LDA predicts that Li8O2BrCl3 (space group Amm2) has a formation energy of -2.0 eV per atom.
r2SCAN+SOC predicts that Ba3Ga2Si4 (space group C2/m) (remark: doubtful: it includes the strain energy of another functional's geometry) has a formation energy of -0.5 eV per atom.
MACE-MPA-0 (machine-learned potential) predicts that Ca2NiCu (space group #160) has a formation energy of -0.1 eV per atom.
WC gives InGa2AlP4 (space group #111) (remark: doubtful: it includes the strain energy of another functional's geometry) a formation energy of -0.4 eV per atom.
r2SCAN+rVV10 gives MgCd4Se2Te3 (space group #8) (remark: doubtful: it includes the strain energy of another functional's geometry) a formation energy of -0.7 eV per atom.
r2SCAN+D3(BJ) predicts that Ca2ZnGa6 (space group #12) (remark: doubtful: it includes the strain energy of another functional's geometry) has a formation energy of -0.4 eV per atom.
optPBE-vdW predicts that BaCuSn (space group #12) has a formation energy of -0.4 eV per atom.
HSE06 predicts that Ti8TaWCo6 (space group #139) has a formation energy of 0.0 eV per atom.